Relaxed structures from a DFT study of interstitial Pd in Ge4SeS3 (P-1)

They can include metastable forms and reference structures, such as a clean host or a free molecule. Learned potentials proposed many of the starting structures, and made any amorphous part.

A periodic cell (Ge32PdS24Se8), relaxed in r2SCAN+rVV10:
65
Lattice="2.3529 -11.3034 -0.0003 -11.5463 -0.0593 -0.0006 -3.515 2.8268 -10.6645" pbc="T T T"
Ge -6.844 -7.458 -9.43
Ge -1.031 -7.445 -9.358
Ge -4.501 -4.638 -9.379
Ge -13.76 -1.827 -9.422
Ge -8.018 -1.774 -9.43
Ge -5.74 1.032 -9.361
Ge -10.264 -4.618 -9.348
Ge -11.497 1.014 -9.33
S -9.239 -7.793 -9.184
S -13.931 0.58 -9.163
S -3.425 -7.845 -9.083
S -12.658 -5.076 -9.079
S -6.889 -5.043 -9.1
S -10.374 -2.162 -9.073
S -4.584 -2.213 -9.118
S -8.169 0.61 -9.009
S -5.187 0.629 -7.058
S -9.757 -5.012 -7.039
S -3.984 -5.007 -7.029
Se -7.439 -2.23 -6.974
S -11.504 1.034 -6.996
Se -6.309 -7.889 -6.94
Se -0.472 -7.863 -6.897
Se -1.66 -2.161 -6.931
Ge -9.485 -7.583 -6.777
Ge -4.951 -1.744 -6.768
Ge -3.832 -7.403 -6.727
Ge -7.389 -4.745 -6.736
Ge -1.608 -4.674 -6.716
Ge -10.64 -2.181 -6.661
Ge -2.646 0.913 -6.738
Ge -8.145 0.926 -6.615
Pd -10.141 -0.038 -5.492
Ge -4.171 -9.475 -3.985
Ge -7.708 -6.75 -3.996
Ge -1.927 -6.738 -3.981
Ge -11.135 -3.87 -3.977
Ge -5.311 -3.875 -4.014
Ge -3.104 -1.116 -4.001
Ge -10.036 -9.48 -3.89
Ge -8.753 -1.184 -3.858
Se -5.186 -6.393 -3.753
Se -6.339 -0.718 -3.756
S -7.636 -9.15 -3.657
S -1.803 -9.144 -3.66
Se -10.955 -6.388 -3.742
S -8.74 -3.508 -3.667
S -2.938 -3.514 -3.686
Se -12.166 -0.713 -3.655
S -4.652 -9.165 -1.614
S -8.087 -6.324 -1.599
S -2.315 -6.317 -1.598
S -5.78 -3.539 -1.623
S -0.022 -3.509 -1.604
S -9.25 -0.696 -1.598
S -3.498 -0.664 -1.599
S 1.101 -9.115 -1.547
Ge -7.029 -9.557 -1.293
Ge -1.292 -9.542 -1.289
Ge -8.159 -3.929 -1.259
Ge -2.427 -3.9 -1.312
Ge -10.468 -6.74 -1.236
Ge -4.691 -6.744 -1.249
Ge -11.628 -1.175 -1.162
Ge -5.846 -1.125 -1.235

A periodic cell (Ge32PdS24Se8, charge +3, net moment 1 μB), relaxed in HSE06:
65
Lattice="2.3529 -11.3034 -0.0003 -11.5463 -0.0593 -0.0006 -3.515 2.8268 -10.6645" pbc="T T T"
Ge -1.203 -7.229 -9.476
Ge -6.827 -7.547 -9.429
Ge -10.235 -4.637 -9.364
Ge -8.03 -1.864 -9.367
Ge -11.424 0.974 -9.372
Ge -4.385 -4.953 -9.269
Ge -5.59 0.676 -9.331
S -3.651 -7.214 -9.216
S -9.211 -7.919 -9.15
S -6.717 -5.119 -9.143
S -10.402 -2.251 -9.058
Ge -2.538 -1.55 -9.142
S -7.996 0.519 -9.1
S -13.846 0.679 -9.077
S -12.583 -4.954 -9.035
S -4.893 -1.695 -8.95
S -9.626 -5.102 -7.061
Se -0.636 -7.697 -7.01
S -3.996 -4.814 -6.986
S -10.867 0.592 -7.031
Se -6.367 -7.838 -6.934
Se -7.631 -2.215 -6.857
Se -1.792 -2.067 -6.902
S -5.268 0.822 -6.922
Ge -9.611 -7.498 -6.808
Ge -3.89 -7.276 -6.773
Ge -7.275 -4.739 -6.722
Ge -1.58 -4.594 -6.702
Ge -10.772 -1.788 -6.724
Ge -8.483 0.924 -6.731
Ge -2.884 1.122 -6.638
Ge -5.274 -1.539 -6.214
Ge -9.795 -9.64 -4.087
Ge -1.934 -6.746 -4.071
Ge -4.197 -9.451 -4.009
Ge -7.657 -6.855 -4.039
Ge -11.084 -3.906 -4.001
Ge -8.942 -1.144 -3.981
Se -10.962 -6.449 -3.869
Ge -5.456 -3.84 -3.916
Ge -3.125 -0.991 -3.918
Se -6.409 -0.699 -3.787
S -7.464 -9.239 -3.678
S -1.795 -9.118 -3.738
Se -5.2 -6.353 -3.682
S -3.079 -3.399 -3.711
Se -12.129 -0.84 -3.7
S -8.749 -3.543 -3.64
S 1.158 -9.167 -1.676
S -2.323 -6.206 -1.689
S -4.579 -9.21 -1.626
Ge -10.369 -6.943 -1.567
S -8.15 -6.383 -1.625
S -0.124 -3.619 -1.623
S -5.892 -3.525 -1.575
S -9.224 -0.744 -1.606
S -3.529 -0.601 -1.577
Ge -1.298 -9.504 -1.416
Ge -2.555 -3.801 -1.431
Ge -6.97 -9.627 -1.302
Ge -8.29 -3.92 -1.295
Ge -4.652 -6.821 -1.178
Ge -11.583 -1.163 -1.192
Ge -5.889 -1.096 -1.246
Pd -0.342 -5.768 -0.07

A periodic cell (Ge32PdS24Se8, charge +2), relaxed in HSE06:
65
Lattice="2.3529 -11.3034 -0.0003 -11.5463 -0.0593 -0.0006 -3.515 2.8268 -10.6645" pbc="T T T"
Ge -12.53 -7.524 -9.408
Ge -6.821 -7.466 -9.402
Ge -7.528 -1.761 -9.376
Ge -2.248 -1.767 -9.371
Ge -4.523 -4.611 -9.347
Ge -11.447 0.991 -9.328
Ge -5.578 1.047 -9.338
S -9.194 -7.866 -9.088
S -3.356 -7.848 -9.107
S -12.644 -5.088 -9.073
Ge -10.47 -4.358 -9.115
S -13.828 0.584 -9.053
S -7.952 0.586 -9.091
S -6.855 -5.076 -9.024
S -4.723 -2.202 -9.018
S -10.863 -2.078 -8.968
Se -6.278 -7.852 -6.957
S -3.941 -5.059 -7.018
S -9.764 -5.033 -7.041
S -5.128 0.628 -6.97
S -10.926 0.704 -6.957
Se -0.535 -7.809 -6.922
Se -7.601 -2.163 -6.911
Ge -9.584 -7.48 -6.758
Ge -3.77 -7.463 -6.757
Se -1.867 -2.12 -6.843
Ge -7.369 -4.68 -6.712
Ge -1.617 -4.643 -6.651
Ge -8.513 0.941 -6.714
Ge -2.745 0.96 -6.682
Ge -5.063 -1.769 -6.649
Ge -10.908 -1.659 -6.498
Ge -1.892 -6.823 -4.06
Ge -4.033 -9.621 -4.03
Ge -9.903 -9.526 -3.969
Ge -7.735 -6.793 -4.028
Ge -5.316 -3.881 -3.98
Se -5.186 -6.417 -3.859
Ge -11.18 -3.852 -3.937
Ge -3.11 -1.084 -3.941
Ge -8.861 -1.044 -3.892
Se -10.986 -6.388 -3.775
S -1.699 -9.206 -3.664
S -8.803 -3.456 -3.678
Se -12.127 -0.756 -3.743
S -7.535 -9.155 -3.636
S -2.969 -3.505 -3.648
Se -6.324 -0.815 -3.623
S -8.183 -6.28 -1.698
S -4.573 -9.185 -1.634
S 1.185 -9.146 -1.611
Ge -4.563 -6.891 -1.556
S -2.33 -6.344 -1.641
S -5.855 -3.675 -1.592
S -0.081 -3.491 -1.572
S -3.418 -0.714 -1.56
S -9.267 -0.64 -1.54
Ge -8.315 -3.881 -1.379
Ge -1.183 -9.584 -1.288
Ge -7.014 -9.526 -1.297
Ge 1.044 -6.737 -1.286
Ge -2.456 -3.892 -1.331
Ge -11.641 -1.107 -1.236
Ge -5.753 -1.189 -1.112
Pd -5.898 -5.65 -0.014

A periodic cell (Ge32PdS24Se8, charge +1, net moment 1 μB), relaxed in HSE06:
65
Lattice="2.3529 -11.3034 -0.0003 -11.5463 -0.0593 -0.0006 -3.515 2.8268 -10.6645" pbc="T T T"
Ge -6.834 -7.461 -9.392
Ge -1.067 -7.417 -9.396
Ge -7.541 -1.758 -9.386
Ge -4.528 -4.617 -9.315
Ge -2.211 -1.8 -9.339
Ge -11.419 0.969 -9.315
Ge -5.613 1.054 -9.339
Ge -10.445 -4.565 -9.244
S -9.198 -7.886 -9.069
S -3.42 -7.851 -9.084
S -7.977 0.597 -9.084
S -12.767 -5.09 -9.042
S -6.884 -5.068 -9.028
S -10.888 -2.185 -8.967
S -4.698 -2.21 -9.018
S -13.8 0.562 -9.047
S -9.788 -5.041 -7.012
S -4.007 -5.043 -6.978
S -10.901 0.637 -6.96
S -5.126 0.629 -6.984
Se -6.314 -7.856 -6.936
Se -0.553 -7.81 -6.92
Se -7.615 -2.165 -6.911
Se -1.856 -2.129 -6.818
Ge -9.6 -7.455 -6.732
Ge -3.816 -7.446 -6.724
Ge -7.41 -4.687 -6.703
Ge -1.658 -4.657 -6.657
Ge -5.069 -1.77 -6.663
Ge -8.51 0.931 -6.712
Ge -2.743 0.963 -6.692
Ge -10.85 -1.755 -6.603
Ge -1.845 -6.817 -4.066
Ge -4.05 -9.567 -4.02
Ge -9.896 -9.534 -3.957
Ge -7.697 -6.789 -4.016
Ge -11.159 -3.862 -3.962
Ge -5.307 -3.862 -4.016
Ge -3.089 -1.08 -3.941
Ge -8.884 -1.035 -3.911
Se -10.932 -6.4 -3.762
Se -5.156 -6.401 -3.848
S -1.701 -9.197 -3.657
S -8.792 -3.448 -3.686
Se -12.116 -0.758 -3.716
Se -6.343 -0.766 -3.685
S -7.528 -9.156 -3.627
S -2.961 -3.495 -3.644
S -8.124 -6.271 -1.673
S -2.26 -6.337 -1.662
S -5.867 -3.563 -1.652
S -4.57 -9.166 -1.628
S 1.19 -9.146 -1.595
S -0.052 -3.493 -1.586
S -3.444 -0.696 -1.567
Ge -4.515 -6.846 -1.517
S -9.256 -0.645 -1.546
Ge -8.29 -3.855 -1.379
Ge -1.188 -9.573 -1.282
Ge -7 -9.528 -1.279
Ge -10.465 -6.79 -1.265
Ge -2.42 -3.9 -1.328
Ge -11.631 -1.117 -1.221
Ge -5.804 -1.133 -1.187
Pd -5.873 -5.583 -0.007

A periodic cell (Ge32PdS24Se8), relaxed in HSE06:
65
Lattice="2.3529 -11.3034 -0.0003 -11.5463 -0.0593 -0.0006 -3.515 2.8268 -10.6645" pbc="T T T"
Ge -6.816 -7.447 -9.418
Ge -1.077 -7.393 -9.423
Ge -10.341 -4.642 -9.357
Ge -7.985 -1.826 -9.355
Ge -2.253 -1.774 -9.425
Ge -11.456 0.992 -9.374
Ge -4.554 -4.6 -9.324
Ge -5.673 1.058 -9.349
S -6.982 -5.043 -9.16
S -4.642 -2.111 -9.175
S -9.181 -7.891 -9.107
S -3.43 -7.792 -9.072
S -10.375 -2.22 -9.071
S -13.84 0.577 -9.095
S -8.064 0.599 -9.07
S -12.765 -5.07 -9.008
S -9.788 -5.047 -7.064
Se -0.507 -7.831 -6.967
S -4.553 -4.589 -6.997
S -10.94 0.613 -7.036
S -5.169 0.672 -7.046
Se -6.277 -7.835 -6.931
Se -7.441 -2.229 -6.893
Se -1.728 -2.189 -6.938
Ge -9.562 -7.415 -6.769
Ge -7.246 -4.759 -6.751
Ge -4.908 -1.902 -6.78
Ge -3.712 -7.803 -6.674
Ge -10.796 -1.778 -6.728
Ge -8.571 0.954 -6.726
Ge -2.807 0.952 -6.746
Ge -1.202 -4.683 -6.626
Pd -3.204 -5.656 -5.493
Ge -9.89 -9.564 -4.002
Ge -4.174 -9.505 -3.962
Ge -7.688 -6.803 -3.995
Ge -11.101 -3.858 -3.969
Ge -8.865 -1.122 -3.976
Ge -3.101 -1.073 -3.99
Ge -1.799 -6.808 -3.862
Ge -5.419 -3.808 -3.888
Se -10.93 -6.409 -3.762
Se -12.124 -0.783 -3.758
S -7.525 -9.196 -3.676
S -1.786 -9.125 -3.657
Se -5.206 -6.349 -3.658
Se -6.347 -0.72 -3.743
S -8.74 -3.523 -3.648
S -3.029 -3.463 -3.638
S -4.617 -9.191 -1.606
S 1.174 -9.16 -1.629
S -8.096 -6.35 -1.61
S -2.299 -6.323 -1.61
S -5.845 -3.489 -1.557
S -0.05 -3.483 -1.616
S -9.258 -0.699 -1.606
S -3.487 -0.64 -1.607
Ge -7.018 -9.59 -1.314
Ge -1.202 -9.551 -1.264
Ge -8.232 -3.928 -1.291
Ge -2.423 -3.886 -1.292
Ge -11.629 -1.124 -1.26
Ge -10.439 -6.81 -1.244
Ge -4.671 -6.8 -1.174
Ge -5.864 -1.06 -1.243

A periodic cell (Ge32PdS24Se8, charge +4), relaxed in HSE06:
65
Lattice="2.3529 -11.3034 -0.0003 -11.5463 -0.0593 -0.0006 -3.515 2.8268 -10.6645" pbc="T T T"
Ge -1.205 -7.214 -9.534
Ge -6.815 -7.545 -9.443
Ge -10.214 -4.637 -9.391
Ge -8.049 -1.852 -9.372
Ge -11.397 0.935 -9.373
S -3.66 -7.117 -9.28
Ge -4.389 -4.888 -9.252
Ge -5.626 0.697 -9.313
S -9.2 -7.952 -9.16
S -6.69 -5.087 -9.157
S -12.561 -4.955 -9.077
S -10.409 -2.25 -9.069
S -8.024 0.535 -9.104
S -13.871 0.622 -9.108
S -5.012 -1.712 -8.963
Ge -2.746 -1.526 -9.039
Se -0.634 -7.705 -7.055
S -9.614 -5.119 -7.093
S -3.962 -4.787 -6.997
Se -1.788 -2.105 -6.955
S -10.87 0.58 -7.027
Se -6.365 -7.815 -6.948
Se -7.675 -2.199 -6.851
S -5.305 0.837 -6.909
Ge -9.598 -7.517 -6.827
Ge -3.89 -7.26 -6.824
Ge -7.281 -4.718 -6.717
Ge -1.532 -4.633 -6.739
Ge -10.75 -1.794 -6.741
Ge -8.487 0.943 -6.728
Ge -2.931 1.13 -6.609
Ge -5.355 -1.498 -6.059
Ge -9.787 -9.652 -4.072
Ge -1.884 -6.768 -4.079
Ge -4.201 -9.421 -4.016
Ge -7.627 -6.846 -4.031
Ge -11.076 -3.942 -3.969
Ge -8.982 -1.151 -3.979
Se -10.919 -6.478 -3.873
Ge -5.428 -3.853 -3.911
Ge -3.113 -1.008 -3.902
S -1.78 -9.138 -3.77
Se -6.45 -0.674 -3.764
S -7.453 -9.237 -3.684
Se -5.164 -6.355 -3.661
S -3.053 -3.413 -3.722
Se -12.127 -0.861 -3.671
S -8.742 -3.545 -3.65
S 1.162 -9.163 -1.664
S -2.254 -6.224 -1.67
S -4.573 -9.216 -1.624
Ge -10.339 -6.94 -1.561
S -8.125 -6.379 -1.619
S -0.108 -3.672 -1.561
S -5.869 -3.525 -1.577
S -9.229 -0.737 -1.603
S -3.528 -0.614 -1.572
Ge -1.313 -9.513 -1.438
Ge -2.563 -3.808 -1.438
Ge -6.969 -9.617 -1.313
Ge -8.269 -3.911 -1.308
Ge -5.872 -1.112 -1.219
Ge -4.612 -6.843 -1.14
Ge -11.565 -1.161 -1.149
Pd -0.356 -5.716 -0.093

A periodic cell (Ge32PdS24Se8, charge +3, net moment 1 μB), relaxed in DD-RSH-CAM:
65
Lattice="2.3529 -11.3034 -0.0003 -11.5463 -0.0593 -0.0006 -3.515 2.8268 -10.6645" pbc="T T T"
Ge -1.206 -7.234 -9.485
Ge -6.83 -7.545 -9.436
Ge -10.237 -4.641 -9.371
Ge -8.03 -1.864 -9.375
Ge -11.426 0.973 -9.378
Ge -4.386 -4.965 -9.272
Ge -5.586 0.671 -9.336
S -9.213 -7.918 -9.152
S -3.653 -7.234 -9.213
Ge -2.528 -1.549 -9.153
S -6.723 -5.117 -9.144
S -10.404 -2.253 -9.06
S -7.996 0.521 -9.104
S -13.846 0.685 -9.077
S -12.586 -4.955 -9.038
S -4.89 -1.698 -8.941
S -9.625 -5.103 -7.062
Se -0.637 -7.694 -7.01
S -3.998 -4.82 -6.983
S -10.865 0.591 -7.031
Se -6.371 -7.836 -6.933
Se -7.632 -2.214 -6.858
Se -1.792 -2.063 -6.901
S -5.27 0.828 -6.919
Ge -9.608 -7.499 -6.804
Ge -3.887 -7.282 -6.764
Ge -7.273 -4.74 -6.718
Ge -1.579 -4.594 -6.697
Ge -10.77 -1.79 -6.718
Ge -8.481 0.923 -6.729
Ge -2.884 1.121 -6.63
Ge -5.27 -1.536 -6.206
Ge -9.794 -9.641 -4.097
Ge -1.937 -6.744 -4.083
Ge -4.2 -9.449 -4.011
Ge -7.658 -6.853 -4.049
Ge -11.085 -3.901 -4.011
Ge -8.945 -1.142 -3.984
Se -10.96 -6.451 -3.875
Ge -5.461 -3.836 -3.918
Ge -3.129 -0.986 -3.921
Se -6.409 -0.7 -3.783
S -7.461 -9.238 -3.68
S -1.796 -9.118 -3.738
Se -5.201 -6.351 -3.679
S -3.082 -3.395 -3.712
Se -12.128 -0.843 -3.701
S -8.748 -3.54 -3.639
S 1.163 -9.175 -1.677
S -2.329 -6.201 -1.697
S -4.578 -9.21 -1.62
Ge -10.366 -6.948 -1.568
S -8.146 -6.383 -1.627
S -0.122 -3.611 -1.628
S -5.891 -3.524 -1.569
S -9.22 -0.744 -1.603
S -3.528 -0.6 -1.573
Ge -1.296 -9.502 -1.411
Ge -2.552 -3.795 -1.429
Ge -6.971 -9.626 -1.296
Ge -8.292 -3.92 -1.289
Ge -4.65 -6.819 -1.164
Ge -11.583 -1.16 -1.181
Ge -5.888 -1.095 -1.23
Pd -0.343 -5.772 -0.071

A periodic cell (Ge32PdS24Se8, charge +2), relaxed in DD-RSH-CAM:
65
Lattice="2.3529 -11.3034 -0.0003 -11.5463 -0.0593 -0.0006 -3.515 2.8268 -10.6645" pbc="T T T"
Ge -12.533 -7.521 -9.417
Ge -6.823 -7.465 -9.411
Ge -4.525 -4.615 -9.352
Ge -7.522 -1.755 -9.378
Ge -2.243 -1.769 -9.378
Ge -11.444 0.987 -9.334
Ge -5.574 1.049 -9.344
S -9.197 -7.867 -9.09
S -3.36 -7.847 -9.111
S -12.654 -5.089 -9.07
Ge -10.468 -4.377 -9.122
S -13.828 0.584 -9.057
S -7.952 0.589 -9.097
S -6.86 -5.075 -9.026
S -4.725 -2.203 -9.019
S -10.861 -2.088 -8.961
Se -6.281 -7.851 -6.958
S -3.943 -5.061 -7.016
S -9.768 -5.037 -7.031
S -5.128 0.629 -6.968
S -10.926 0.703 -6.956
Se -0.538 -7.809 -6.923
Se -7.603 -2.16 -6.909
Ge -9.582 -7.482 -6.752
Ge -3.769 -7.465 -6.754
Se -1.875 -2.12 -6.841
Ge -7.372 -4.682 -6.706
Ge -8.512 0.939 -6.71
Ge -2.742 0.958 -6.679
Ge -1.618 -4.646 -6.643
Ge -5.061 -1.769 -6.643
Ge -10.91 -1.662 -6.489
Ge -1.892 -6.822 -4.07
Ge -4.034 -9.619 -4.038
Ge -9.904 -9.524 -3.972
Ge -7.738 -6.791 -4.036
Ge -5.318 -3.875 -3.991
Se -5.184 -6.417 -3.863
Ge -11.183 -3.848 -3.941
Ge -3.112 -1.082 -3.945
Ge -8.864 -1.041 -3.895
Se -10.984 -6.388 -3.775
S -1.698 -9.205 -3.667
S -8.805 -3.454 -3.681
Se -12.124 -0.757 -3.742
S -7.536 -9.154 -3.635
S -2.969 -3.502 -3.647
Se -6.323 -0.815 -3.626
S -8.183 -6.276 -1.701
S -4.569 -9.189 -1.632
S 1.186 -9.146 -1.606
Ge -4.558 -6.892 -1.554
S -2.322 -6.344 -1.642
S -5.854 -3.667 -1.601
S -0.08 -3.493 -1.567
S -3.415 -0.714 -1.557
S -9.264 -0.639 -1.535
Ge -8.312 -3.876 -1.377
Ge -1.184 -9.584 -1.282
Ge -7.013 -9.523 -1.289
Ge 1.047 -6.735 -1.276
Ge -2.456 -3.892 -1.327
Ge -11.638 -1.107 -1.225
Ge -5.753 -1.189 -1.104
Pd -5.892 -5.653 -0.009

A periodic cell (Ge32PdS24Se8, charge +1, net moment 1 μB), relaxed in DD-RSH-CAM:
65
Lattice="2.3529 -11.3034 -0.0003 -11.5463 -0.0593 -0.0006 -3.515 2.8268 -10.6645" pbc="T T T"
Ge -6.837 -7.46 -9.401
Ge -1.068 -7.416 -9.405
Ge -7.532 -1.752 -9.384
Ge -4.529 -4.619 -9.321
Ge -2.208 -1.801 -9.345
Ge -11.417 0.966 -9.321
Ge -5.609 1.055 -9.346
Ge -10.449 -4.57 -9.243
S -9.202 -7.888 -9.073
S -3.422 -7.85 -9.089
S -13.8 0.562 -9.052
S -7.976 0.599 -9.089
S -12.771 -5.09 -9.043
S -6.887 -5.066 -9.032
S -10.889 -2.185 -8.96
S -4.702 -2.209 -9.019
S -9.792 -5.043 -7.005
S -4.009 -5.044 -6.978
S -10.901 0.637 -6.958
S -5.125 0.631 -6.983
Se -6.318 -7.854 -6.937
Se -0.556 -7.809 -6.92
Se -7.619 -2.16 -6.904
Se -1.866 -2.127 -6.812
Ge -9.598 -7.457 -6.727
Ge -3.815 -7.447 -6.721
Ge -7.412 -4.689 -6.7
Ge -1.66 -4.658 -6.651
Ge -5.069 -1.769 -6.655
Ge -8.51 0.929 -6.707
Ge -2.741 0.961 -6.689
Ge -10.854 -1.756 -6.594
Ge -1.844 -6.816 -4.077
Ge -4.05 -9.566 -4.027
Ge -9.897 -9.533 -3.96
Ge -7.699 -6.788 -4.022
Ge -11.161 -3.86 -3.966
Ge -5.309 -3.86 -4.024
Se -5.151 -6.405 -3.853
Ge -3.09 -1.078 -3.945
Ge -8.888 -1.032 -3.914
Se -10.928 -6.401 -3.765
S -1.701 -9.197 -3.658
S -8.793 -3.447 -3.688
Se -12.113 -0.76 -3.715
Se -6.341 -0.768 -3.69
S -7.529 -9.155 -3.628
S -2.961 -3.493 -3.643
S -8.127 -6.269 -1.675
S -2.252 -6.337 -1.666
S -5.867 -3.557 -1.657
S -4.566 -9.174 -1.627
S 1.192 -9.147 -1.589
S -0.05 -3.495 -1.58
S -3.441 -0.697 -1.565
Ge -4.508 -6.852 -1.516
S -9.253 -0.645 -1.541
Ge -8.289 -3.852 -1.377
Ge -1.189 -9.572 -1.276
Ge -7 -9.526 -1.273
Ge -10.465 -6.788 -1.257
Ge -2.419 -3.901 -1.323
Ge -11.628 -1.117 -1.211
Ge -5.804 -1.132 -1.182
Pd -5.866 -5.588 -0.002

A periodic cell (Ge32PdS24Se8), relaxed in DD-RSH-CAM:
65
Lattice="2.3529 -11.3034 -0.0003 -11.5463 -0.0593 -0.0006 -3.515 2.8268 -10.6645" pbc="T T T"
Ge -6.817 -7.447 -9.429
Ge -1.077 -7.394 -9.435
Ge -10.34 -4.641 -9.364
Ge -7.986 -1.827 -9.363
Ge -2.255 -1.774 -9.437
Ge -11.456 0.991 -9.382
Ge -5.673 1.055 -9.357
Ge -4.557 -4.599 -9.333
S -6.986 -5.042 -9.167
S -4.646 -2.108 -9.18
S -9.183 -7.891 -9.11
S -3.433 -7.794 -9.08
S -10.377 -2.218 -9.075
S -13.843 0.579 -9.099
S -8.066 0.6 -9.076
S -12.767 -5.068 -9.012
S -9.787 -5.044 -7.064
Se -0.509 -7.83 -6.969
S -4.556 -4.587 -7.003
S -10.941 0.614 -7.035
S -5.172 0.671 -7.046
Se -6.278 -7.834 -6.932
Se -7.441 -2.228 -6.891
Se -1.729 -2.191 -6.939
Ge -9.559 -7.414 -6.765
Ge -4.904 -1.907 -6.777
Ge -3.711 -7.812 -6.679
Ge -7.24 -4.761 -6.749
Ge -10.794 -1.778 -6.724
Ge -2.808 0.949 -6.743
Ge -8.57 0.952 -6.723
Ge -1.194 -4.683 -6.627
Pd -3.201 -5.661 -5.503
Ge -9.89 -9.563 -4.004
Ge -4.177 -9.504 -3.964
Ge -7.689 -6.802 -3.997
Ge -11.103 -3.855 -3.97
Ge -8.866 -1.122 -3.979
Ge -3.105 -1.069 -3.991
Ge -1.799 -6.808 -3.861
Ge -5.419 -3.808 -3.889
Se -10.925 -6.411 -3.763
Se -12.121 -0.786 -3.758
S -7.524 -9.197 -3.678
S -1.787 -9.127 -3.655
Se -6.343 -0.723 -3.743
Se -5.206 -6.353 -3.649
S -8.74 -3.523 -3.649
S -3.03 -3.455 -3.634
S -4.615 -9.195 -1.601
S 1.175 -9.161 -1.624
S -8.094 -6.349 -1.603
S -2.297 -6.321 -1.605
S -5.843 -3.491 -1.552
S -0.049 -3.482 -1.609
S -9.255 -0.699 -1.602
S -3.485 -0.638 -1.599
Ge -7.02 -9.589 -1.309
Ge -1.204 -9.549 -1.255
Ge -8.233 -3.925 -1.285
Ge -2.427 -3.881 -1.283
Ge -11.627 -1.123 -1.25
Ge -10.439 -6.809 -1.235
Ge -4.67 -6.801 -1.16
Ge -5.862 -1.06 -1.234

A periodic cell (Ge32PdS24Se8, charge +4), relaxed in DD-RSH-CAM:
65
Lattice="2.3529 -11.3034 -0.0003 -11.5463 -0.0593 -0.0006 -3.515 2.8268 -10.6645" pbc="T T T"
Ge -1.209 -7.216 -9.547
Ge -6.817 -7.544 -9.449
Ge -10.217 -4.639 -9.398
Ge -8.048 -1.852 -9.38
Ge -11.4 0.933 -9.378
S -3.662 -7.139 -9.274
Ge -4.389 -4.9 -9.252
Ge -5.621 0.691 -9.32
S -9.203 -7.953 -9.161
S -6.696 -5.087 -9.155
S -12.564 -4.955 -9.081
S -10.412 -2.251 -9.069
S -8.023 0.538 -9.108
S -13.871 0.631 -9.104
S -5.008 -1.715 -8.955
Ge -2.735 -1.526 -9.049
Se -0.635 -7.704 -7.061
S -9.614 -5.121 -7.094
S -3.961 -4.797 -6.991
S -10.867 0.579 -7.026
Se -6.368 -7.816 -6.946
Se -7.674 -2.199 -6.854
Se -1.785 -2.101 -6.95
S -5.306 0.84 -6.908
Ge -9.595 -7.518 -6.821
Ge -3.886 -7.27 -6.814
Ge -7.279 -4.721 -6.711
Ge -1.528 -4.634 -6.733
Ge -10.747 -1.796 -6.734
Ge -8.484 0.94 -6.724
Ge -2.932 1.129 -6.598
Ge -5.348 -1.498 -6.055
Ge -9.786 -9.651 -4.082
Ge -1.888 -6.768 -4.092
Ge -4.205 -9.419 -4.018
Ge -7.629 -6.844 -4.041
Ge -11.079 -3.934 -3.979
Ge -8.985 -1.15 -3.982
Se -10.918 -6.477 -3.879
Ge -5.433 -3.848 -3.914
Ge -3.118 -1.003 -3.905
S -1.782 -9.14 -3.77
Se -6.451 -0.674 -3.759
S -7.451 -9.236 -3.686
Se -5.166 -6.351 -3.657
S -8.741 -3.543 -3.651
S -3.056 -3.409 -3.723
Se -12.128 -0.86 -3.675
S 1.167 -9.17 -1.666
S -2.261 -6.219 -1.681
S -4.573 -9.214 -1.618
Ge -10.339 -6.942 -1.561
S -8.121 -6.379 -1.622
S -0.105 -3.657 -1.567
S -5.87 -3.526 -1.573
S -9.227 -0.735 -1.6
S -3.527 -0.613 -1.568
Ge -1.31 -9.511 -1.432
Ge -2.558 -3.801 -1.436
Ge -6.971 -9.616 -1.307
Ge -8.272 -3.911 -1.304
Ge -5.872 -1.111 -1.204
Ge -4.609 -6.84 -1.126
Ge -11.567 -1.157 -1.141
Pd -0.356 -5.72 -0.093

A periodic cell (Ge32PdS24Se8), relaxed in HSE06:
65
Lattice="2.3529 -11.3034 -0.0003 -11.5463 -0.0593 -0.0006 -3.515 2.8268 -10.6645" pbc="T T T"
Ge -6.849 -7.455 -9.426
Ge -1.036 -7.448 -9.355
Ge -4.506 -4.63 -9.374
Ge -8.026 -1.771 -9.423
Ge -2.219 -1.765 -9.418
Ge -5.744 1.039 -9.356
Ge -10.27 -4.623 -9.35
Ge -11.504 1.022 -9.324
S -9.239 -7.793 -9.175
S -13.932 0.579 -9.16
S -3.425 -7.842 -9.071
S -12.66 -5.083 -9.07
S -6.89 -5.045 -9.094
S -10.38 -2.169 -9.072
S -4.584 -2.209 -9.107
S -8.169 0.612 -9.007
S -5.191 0.634 -7.063
S -9.766 -5.009 -7.046
S -3.991 -5.009 -7.035
Se -7.457 -2.208 -6.967
S -11.503 1.033 -6.998
Se -6.324 -7.87 -6.938
Se -0.491 -7.851 -6.892
Se -1.68 -2.154 -6.931
Ge -9.505 -7.584 -6.78
Ge -4.966 -1.733 -6.769
Ge -2.65 0.923 -6.751
Ge -3.846 -7.4 -6.728
Ge -7.404 -4.729 -6.747
Ge -1.622 -4.668 -6.726
Ge -10.661 -2.181 -6.674
Ge -8.152 0.939 -6.626
Pd -10.153 -0.034 -5.493
Ge -4.151 -9.48 -3.969
Ge -7.698 -6.755 -3.99
Ge -1.916 -6.744 -3.976
Ge -11.124 -3.883 -3.962
Ge -5.294 -3.883 -4.001
Ge -3.092 -1.122 -3.995
Ge -10.016 -9.49 -3.889
Ge -8.748 -1.186 -3.862
Se -5.174 -6.405 -3.758
Se -6.333 -0.728 -3.761
Se -10.944 -6.401 -3.743
S -8.735 -3.503 -3.657
S -2.928 -3.515 -3.676
Se -12.156 -0.727 -3.658
S -7.625 -9.145 -3.638
S -1.79 -9.145 -3.648
S -4.647 -9.164 -1.616
S 1.105 -9.111 -1.557
S -8.084 -6.321 -1.607
S -2.308 -6.321 -1.606
S -5.776 -3.538 -1.629
S -0.02 -3.51 -1.605
S -9.249 -0.702 -1.61
S -3.5 -0.669 -1.61
Ge -7.02 -9.568 -1.292
Ge -1.282 -9.55 -1.291
Ge -4.68 -6.746 -1.26
Ge -8.151 -3.929 -1.264
Ge -2.421 -3.909 -1.314
Ge -10.46 -6.741 -1.244
Ge -11.62 -1.178 -1.174
Ge -5.843 -1.129 -1.243
